DFT results

DFT-HSE06 run on Zn₂Ti₃N (space group P4₁32), (001)-oriented surface, 6.8 Å thick finished: calculated Eg = 0.00 eV
DFT-r2SCAN run on ordered Hg₀.₂₅Zn₀.₇₅S₀.₂₅Se₀.₇₅ (space group P1), Hg_Zn× (next to 2 S and 2 Se), supercell size: 32 atoms finished: calculated largest Eg near the Fermi energy = 0.921 eV, calculated HOMO-LUMO gap = 0.921 eV
r²SCAN+D3(BJ) run on KCNSe (space group P21/c), Rb substituting for K, 1 in 8 finished: substitution energy E_sub = -0.01 eV
DFT-HSE06 run on RbKFe2Se4 (space group C2), Sb substituting for Se (5-fold site), 1 in 16 (remark: doubtful) finished: calculated largest Eg near the Fermi energy = 0.942 eV
DFT-HSE06 run on AlCoMo₃Nb₃ (space group R3), Fe_Co, sublattice concentration 1/4 (remark: doubtful: it includes the strain energy of another functional's geometry) finished: substitution energy E_sub = 0.17 eV
PET-OMat-S (machine-learned potential) run on Al₃Ga₄P₃As₄ (space group Cm), Hᵢ×, 28-atom supercell, referenced to the pure elements finished: defect formation energy = 1.23 eV
DFT-PBEsol run on Zr3V2C5 (space group C2/m), neutral Zr vacancy (site 2 of 2), 30-atom cell, from the pure elements finished: defect formation energy = 6.97 eV
HSEsol run on In2MnNiO6 (space group P21/c), (010) surface, 10.6 Å film finished: maximum spin magnetic moment on a single atom = 2.823 μB